Computed values

ordered Ga$_{0.875}$Al$_{0.125}$Te$_{0.25}$Se$_{0.75}$ (space group P3m1) (+2% uniaxial strain along [1-100]) was studied in MN12-SX, where its calculated E$_g$ equals 1.4 eV. Within PBEsol, FeMn$_2$Sn$_3$ (space group Cmmm) is found to have an a-axis length of 5.290 Å, a unit-cell parameter b of 9.072 Å, a c-axis length of 4.395 Å, a calculated density of 8.217 g/cm³ and a mean NN distance of 2.640 Å. Within PET-OMAD-S (machine-learned potential), ordered In$_{0.8}$Al$_{0.2}$P$_{0.4}$Sb$_{0.6}$ (space group C2) (+1.8% shear strain between [001] and [010]) is found to have an E(ε) − E(0) of 0.962 meV atom⁻¹ and a shear stress σ$_s$ of 0.574 GPa. Within PBEsol, ytterbium oxysulfide (space group P$\bar{3}$m1) (at 12 GPa) is found to have a volume of 14 Å³ per atom. Within PET-OMat-S (machine-learned potential), AlB$_2$N$_3$ (space group P$\bar{3}$m1) (remark: doubtful: it includes the strain energy of another functional's geometry) is found to have a ΔH$_f$ of -0.5 eV atom⁻¹. GaAl5P5As (space group P3m1) was studied in r2SCAN, where its ΔH$_f$ equals -0.7 eV atom⁻¹. Co$_4$PtW (space group F$\bar{4}$3m) was studied in HSE06 (remark: doubtful: the run may have ended in a false, metastable or unconverged electronic or spin state), where its lowest q = 0 optical phonon frequency ν$_{opt}$ (minus sign if imaginary) equals -184.7 cm-1. Rb5AgO2S (space group P4/mmm) was studied in HSE06, where its volume equals 32 Å³ per atom. Within r2SCAN, AlGeTa (space group I4mm) is found to have a ΔH$_f$ of -0.1 eV atom⁻¹. Within PBEsol, SrMg2La (space group Fm-3m) is found to have a bulk modulus K of 29 GPa. Rb2CoF6 (space group Fm-3m) (-2.4% uniaxial strain along [001]) was studied in r2SCAN, where its calculated density equals 3.769 g/cm³, its mean NN distance equals 2.104 Å, its shortest center-to-vertex distance in the Rb coordination polyhedron equals 2.990 Å, its longest Rb–neighbour distance in the first coordination sphere equals 3.033 Å and its mean transverse normal strain equals 0.827 %. Pd$_4$V$_5$W$_3$ (space group I4mm) (I4mm order with 50% unlike pairs) was studied in r2SCAN, where its calculated E$_g$ equals 0.0 eV. MnS$_4$Y$_2$ (space group Fd$\bar{3}$m) (+1% uniaxial strain along [001]) was studied in PBEsol+DMFT, where its maximum long-time d-shell magnetic moment in the paramagnetic phase equals 4.747 Bohr magnetons and its max. d-shell μ$_{inst}$ equals 4.774 Bohr magnetons. Within rVV10, C$_{15}$H$_7$Cl$_2$N$_4$O$_2$ (space group P2$_1$/c) (at 1 GPa) (remark: without LO-TO splitting) is found to have a maximum zone-center phonon frequency (no LO-TO splitting) of 3189 cm-1. ordered GeS$_{0.25}$Se$_{0.75}$ (space group Pm) was studied in mBJ, where its electron effective mass m* equals 0.29 m_0. L11 PtCu (space group R-3m) (-0.8% biaxial strain in the (10-10) plane) was studied in OFR2, where its volume equals 13 Å³ per atom. AsKSn (space group P6$_3$mc) (-2% biaxial strain in the (10-10) plane) was studied in r2SCAN, where its directional harmonic mean hole mass ⟨1/m$_h$*⟩⁻¹ equals 0.350 m_0, its E(ε) − E(0) equals 4.912 meV atom⁻¹ and its average in-plane stress (tensile positive) equals -1.247 GPa. C6Al2Cl10N2S4 (space group P-1) (at 0.5 GPa) was studied in DD-r²SCANH, where its calculated E$_g$ equals 2.4 eV. Within PET-OMat-S (machine-learned potential), Cu$_2$ZnZr$_5$ (space group I4/mmm) is found to have a ΔH$_f$ of -0.1 eV atom⁻¹. NiSc$_3$Zn$_2$ (space group P4/mmm) was studied in PET-OMat-S (machine-learned potential), where its bulk modulus K equals 80 GPa. Within r2SCAN, Ti5Te4 (space group I4/m) (at 1.5 GPa) is found to have a dilatation ΔV/V of -2.042 %. Within PET-OMat-S (machine-learned potential), InSc$_2$Se (space group R$\bar{3}$m) is found to have a volume of 23 Å³ per atom. Au$_3$NbTe$_4$ (space group Imm2) was studied in SevenNet-0 (machine-learned potential), where its ΔH$_f$ equals -0.2 eV atom⁻¹. Cd$_4$Se$_4$SnTe (space group R3m) was studied in BEEF-vdW, where its density of electronic states g(E) within roughly 0.2 eV on either side of the Fermi level equals 0.137 states/eV per atom. Within PBEsol, NbO$_5$Sb (space group P4/nmm) is found to have a ΔH$_f$ of -1.9 eV atom⁻¹. PrAg2Ga2 (space group I4/mmm) was studied in PET-OMat-S (machine-learned potential), where its C$_{44}$ equals 32.30 GPa, its Poisson's ratio (Hill) equals 0.362, its longitudinal wave velocity of the polycrystalline aggregate equals 3.649 km s⁻¹, its polycrystalline shear wave velocity equals 1.696 km s⁻¹ and its elastic-constant Debye temperature T$_D$ equals 205.9 K. Within sX-LDA, Rb2LaBiS4 (space group P2/m) is found to have a calculated min. direct gap of 2.505 eV. Within HSEsol, Rb$_2$S$_4$Sn$_2$Sr (space group C2/m) is found to have a calculated min. direct gap of 1.414 eV. LaAu2Li2 (space group I4/mmm) (-1.6% biaxial strain in the (001) plane) was studied in PBEsol+D3(BJ), where its density of electronic states g(E) within roughly 0.2 eV on either side of the Fermi level equals 0.456 states/eV per atom, its E(ε) − E(0) equals 3.124 meV atom⁻¹ and its average in-plane stress (tensile positive) equals -1.628 GPa. CdAt2 (space group I-42d) was studied in PET-MAD-S 1.6 (machine-learned potential) (remark: doubtful: it relaxed to a cell whose proportions differ from the given one's by over 8%), where its VRH shear modulus G equals 4.28 GPa, its isotropic Young's modulus in the Voigt–Reuss–Hill (VRH) scheme equals 11.55 GPa, its C$_{11}$ equals 15.78 GPa, its C$_{12}$ equals 11.87 GPa, its C$_{13}$ equals 10.97 GPa and its C$_{33}$ equals 15.28 GPa. Within rev-vdW-DF2, alpha-yttrium pyrosilicate (+1% uniaxial strain along [001], other dimensions held) is found to have a calculated min. direct gap of 4.923 eV. Within HSE06+D3, OsHBr2Cl4 (space group C2/m) (-2% biaxial strain in the (100) plane) is found to have a highest spin magnetic moment among all atomic sites of 2.086 Bohr magnetons, an E(ε) − E(0) of 1.835 meV atom⁻¹ and an average in-plane stress (tensile positive) of -0.479 GPa.